Simulation summary

AlF3 (aluminium trifluoride), primary knock-on fluorine atom, 176-atom α-AlF3 supercell at 0 K, 2-fold Al-coordinated recoil atom, direction ≈ [-1010] + 3°, 78° to the nearest bond, b = 0.2 Å for the F atom 3.4 Å ahead, one trajectory, T_recoil = 20.6 eV by r²SCAN molecular dynamics -> final N_vac(Al) 0.00, final N_vac(F) 1, final count of defect atoms (interstitials + shifted atoms + antisites) 1, number of atoms that replaced another atom of the same element 2, final distance of the primary recoil atom from its original lattice site 3.4 Å